{"formula": "NaLiS2", "sg": "P3m1", "case": "P3m1-type order, 50% pairs of dissimilar atoms", "xc": "PBE", "computed bandgap energy [eV]": 1.12}
{"formula": "InScN2", "sg": "P4/mmm", "case": "on the lattice of YScN2", "xc": "HSE03", "computed bandgap energy [eV]": 0.85}
{"formula": "cassiterite (SnO2)", "case": "(001)-plane biaxial strain: +1%", "lab value": "unstrained SnO2 (P42/mnm): band gap 3.6 eV (bulk)", "xc": "GW (G₀W₀@PBE)", "computed bandgap energy [eV]": 1.71}
{"formula": "Ca3SnI8", "sg": "P3m1", "case": "-1% biaxial strain in the (0001) plane", "xc": "LDA", "computed bandgap energy [eV]": 2.06}
{"formula": "HfZrO4", "sg": "Pc", "case": "+1.5% biaxial strain in the (100) plane, other dimensions held", "xc": "PBE", "computed bandgap energy [eV]": 3.81}
{"formula": "InGaSSe", "case": "sheet, biaxial in-plane strain ε = -1%", "xc": "PBEsol", "computed bandgap energy [eV]": 1.30}
{"formula": "antifluorite Mg2Ge", "sg": "Fm-3m", "lab value": "band gap 0.54 eV (antifluorite, 298 K, indirect)", "xc": "PBE", "computed bandgap energy [eV]": 0.15}
{"formula": "rutile VO2", "sg": "P42/mnm", "case": "+0.75% biaxial strain in the (110) plane", "lab value": "unstrained VO2 (monoclinic): band gap 0.6 eV (semiconducting phase, approximate value)", "xc": "PBEsol", "computed bandgap energy [eV]": 0.00}
{"formula": "Sc2Al", "sg": "P63/mmc", "xc": "r²SCAN", "computed bandgap energy [eV]": 0.00}
{"formula": "In2AlSbAs2", "sg": "P3m1", "xc": "LDA (VWN)", "computed bandgap energy [eV]": 0.00}
{"formula": "bixbyite Y2O3", "case": "under 4 GPa pressure", "lab value": "Y2O3 (Ia-3) at ambient pressure: band gap 5.6 eV (approximate)", "xc": "PBEsol", "computed bandgap energy [eV]": 4.21}
{"formula": "RuFeTe4", "sg": "P2/m", "case": "uniaxially strained by +1% along [010]", "xc": "PBEsol", "remark": "doubtful: the gap is so narrow that the bands may be crossed or inverted", "computed bandgap energy [eV]": 0.08}
{"formula": "W2Mo2SSe7", "sg": "P3m1", "xc": "PBE+D3(BJ)", "computed bandgap energy [eV]": 0.62}
{"formula": "ScInSb2Se6", "case": "sheet", "xc": "HSEsol", "computed bandgap energy [eV]": 1.12}
{"formula": "cubic KNbO3", "case": "in the unit cell of RbNbO3", "xc": "GW (G₀W₀@PBE)", "computed bandgap energy [eV]": 2.13}
{"formula": "rutile TiO2", "sg": "P42/mnm", "case": "+1% uniaxial strain along [001]", "lab value": "unstrained TiO2 (rutile, P42/mnm): band gap 3.1 eV (nominal reported gap)", "xc": "HSE06", "computed bandgap energy [eV]": 3.37}